AlCo (space group Pm-3m, no. 221), constant hydrostatic P = 4 GPa, tension ∥ [100], other σij relaxed, σ and ε referenced to the state under P alone by r²SCAN (remark: not checked against measurements; run without spin, though a magnetic state lies lower at the highest stress; approximate; only a few wavevectors were tested) -> σ_true at first loss of stability (by phonon softening) 26.2 GPa, tensile engineering strain at first instability 27.1 %
Co (space group P6₃/mmc, no. 194), [10-10] tensile deformation with full transverse and shear relaxation by GGA-PBEsol (remark: not checked against measurements; approximate; only a few wavevectors were tested) -> ideal strength (true stress, limited by elastic instability) 24.1 GPa, tensile engineering strain at first instability 10.4 %
Ti₅Si₃ (space group P6₃/mcm, no. 193), Mn₅Si₃-type phase, stretched in the [0001] direction under uniaxial stress conditions by r²SCAN (remark: not checked against measurements; run without spin, though a magnetic state lies lower at the highest stress; approximate; only a few wavevectors were tested) -> ideal strength (true stress, limited by elastic instability) 19.1 GPa, tensile engineering strain at first instability 9.8 %